First-principles data

| formula | space group | system | theory | remark | result |
|---|---|---|---|---|---|
| LaPbAlNbO<sub>6</sub> | F-43m | - | vdW-DF-cx | - | DOS near E<sub>F</sub> (about ±0.2 eV) 0.514 states/eV per atom |
| PtRu<sub>3</sub>GeSi<sub>3</sub> | Pm | - | DFT (LDA) | - | DOS near E<sub>F</sub> (about ±0.2 eV) 0.488 states/eV per atom |
| TaSiC<sub>2</sub> | P3m1 | (0001) plane strained biaxially by -1.5% | DFT-PBEsol | - | DOS near E<sub>F</sub> (about ±0.2 eV) 0.245 states/eV per atom; total energy per atom referenced to zero strain 7.863 meV atom⁻¹; mean in-plane stress σ<sub>∥</sub> (positive = tensile) -6.446 GPa |
| Cu<sub>3</sub>Sn | P6<sub>3</sub>/mmc | (0001) plane strained biaxially by -1% | DFT-PBEsol | - | DOS near E<sub>F</sub> (about ±0.2 eV) 0.248 states/eV per atom |
| AgCu<sub>2</sub>AuSn<sub>2</sub> | I4mm | - | DFT-PBEsol | - | DOS near E<sub>F</sub> (about ±0.2 eV) 0.314 states/eV per atom; isotropically averaged Drude plasma energy 7.038 eV; bare in-plane plasma frequency ω<sub>p</sub>,ab 7.639 eV; c-axis Drude plasma frequency 5.646 eV; orientation-averaged ρλ product 10.89 10⁻¹⁶ Ω m²; in-plane ρ<sub>0</sub> × λ (⊥ c) 9.441 10⁻¹⁶ Ω m² |
| L10 PtZn | - | under biaxial strain of -3.6% in the (001) plane, other dimensions fixed | PW91 | - | DOS near E<sub>F</sub> (about ±0.2 eV) 0.223 states/eV per atom; average Fermi velocity 11.72 10⁵ m/s |
| Cd5S4Se | Immm | on the lattice of Sn5S4Se | DFT-PBE | doubtful | DOS near E<sub>F</sub> (about ±0.2 eV) 0.094 states/eV per atom |
| SnSi<sub>4</sub>Ge<sub>5</sub> | R3m | (0001) plane strained biaxially by -2% | DFT (LDA) | - | DOS near E<sub>F</sub> (about ±0.2 eV) 0.090 states/eV per atom |
| Mo2ZrCN2 | I4/mmm | - | RPBE | - | DOS near E<sub>F</sub> (about ±0.2 eV) 0.548 states/eV per atom |
| SnCdO<sub>2</sub> | P4/nmm | - | rev-vdW-DF2 | - | DOS near E<sub>F</sub> (about ±0.2 eV) 0.187 states/eV per atom |
| Mn2PtNi5 | Pmmm | - | DFT-PBE | - | DOS near E<sub>F</sub> (about ±0.2 eV) 1.034 states/eV per atom; spin polarisation near the Fermi level 13.95 %; largest single-site spin moment (m<sub>max</sub>) 3.140 μ_B |
| InSe | Fm-3m | on the lattice of InTe | DFT-PBE | - | DOS near E<sub>F</sub> (about ±0.2 eV) 0.652 states/eV per atom; average Fermi velocity 6.501 10⁵ m/s; elastic modulus C<sub>11</sub> 3.71 GPa; elastic modulus C<sub>12</sub> 25.03 GPa; elastic modulus C<sub>44</sub> 16.47 GPa |
| PbSiPAs | R3m | - | rev-vdW-DF2 | - | DOS near E<sub>F</sub> (about ±0.2 eV) 0.302 states/eV per atom; average Fermi velocity 9.874 10⁵ m/s |
| In<sub>4</sub>ISe<sub>2</sub>S | Cm | under an applied pressure of 4 GPa | LDA (VWN) | - | DOS near E<sub>F</sub> (about ±0.2 eV) 0.389 states/eV per atom |
| Mn<sub>2</sub>FePd<sub>3</sub> | Cmmm | strained +1.8% in shear between [100] and [001] | DFT-PBEsol | - | DOS near E<sub>F</sub> (about ±0.2 eV) 0.919 states/eV per atom; spin polarisation near the Fermi level -63.91 %; largest single-site spin moment (m<sub>max</sub>) 3.673 μ_B; total energy per atom referenced to zero strain 1.252 meV atom⁻¹; stress in shear 1.609 GPa |
| TiMo | Pm-3m | - | DFT (LDA) | - | DOS near E<sub>F</sub> (about ±0.2 eV) 1.673 states/eV per atom; average Fermi velocity 4.255 10⁵ m/s; isotropically averaged Drude plasma energy 8.686 eV; orientation-averaged ρλ product 3.656 10⁻¹⁶ Ω m² |